harmonic transition-state theory on r2SCAN+rVV10//rev-vdW-DF2 predicts that the Ir(C2H5)F5 + H → IrF5 + C2H6 reaction with all species adsorbed on Ir(111) (remark: the same calculation in rev-vdW-DF2 missed its lab check on barriers; the saddle is only one stage's, and another may be higher; DFT didn't follow the whole path; further bonds break past the saddle) has a log10 of the forward rate constant in s⁻¹ (200 °C, per site at unit coverages) of -1.1, a log10 of the forward rate constant in s⁻¹ (300 °C, per site at unit coverages) of 1.3, a log10 of the forward rate constant in s⁻¹ (400 °C, per site at unit coverages) of 3.0 and a log10 of the backward rate constant in s⁻¹ (300 °C, per site at unit coverages) of -0.3.

HISS predicts that a-InGaZnO (In:Ga:Zn = 5:1:6) with one O atom replaced by N (O site originally coordinated by two Zn at 1.90 and 1.93 Å and one In at 2.09 Å) (remark: a learned potential made the glass; not checked against measurements, and a related check on crystals missed; a single hole may be bound too weakly; one site in one model) has an effective correlation energy U of 0.71 eV.